At the DFT (PBEsol) level, Pb3SnRu2O9 (P4/mmm) shows a calculated bandgap of 0.00 eV.
At the RPBE level, hexagonal In$_{2}$GaAlS$_{6}$ (P$\bar{6}$m2, hexagonal) (P = 1 GPa) shows a calculated bandgap of 0.49 eV.
At the DFT (PBE) level, AuGaAl (F-43m) (+4.5% biaxial strain in the (001) plane, other dimensions held) shows a calculated bandgap of 0.00 eV.
At the PBE+D3(BJ) level, AsPN<sub>2</sub>Cl<sub>4</sub> (Cm) (uniaxially strained by +3% along [010]) shows a calculated bandgap of 2.90 eV.
When AlN (P63mc) is measured, the band gap is 6.2 eV (wurtzite, 300 K, direct). According to PBEsol0, wurtzite AlN (P63mc) has a calculated bandgap of 6.18 eV.
At the r2SCAN meta-GGA level, IrSb<sub>3</sub> (Im-3) (uniaxially strained by -0.8% along [111]) shows a calculated bandgap of 0.36 eV.
At the PW91 level, Ge9Si (R3m) (+1% uniaxial strain along [11-20]) shows a calculated bandgap of 0.24 eV.
According to HSE06 hybrid DFT, Al3NSb2 (P3m1) has a calculated bandgap of 0.00 eV.